DFT results

[r²SCAN] Pd2In3 (space group P-3m1), Nb substituting for Pd, 1 in 12 (remark: doubtful): substitution energy = 2.47 eV
[SOGGA] Zn2SiO4 (space group I-42d), Te substituting for Zn, 1 in 8 (remark: doubtful: it includes the strain energy of another functional's geometry): substitution energy = 4.21 eV
[r²SCAN+D3(BJ)] orthorhombic CuSiO3 (space group Pmma), point defect As_O (2-fold site), 1 in 24 (remark: not the ground state): substitution energy = 6.04 eV
[HSE06] tetragonal ZnIr2Se4 (space group I4_1/amd), point defect P_Se, 1 in 16 (remark: doubtful: it includes the strain energy of another functional's geometry): substitution energy = 1.06 eV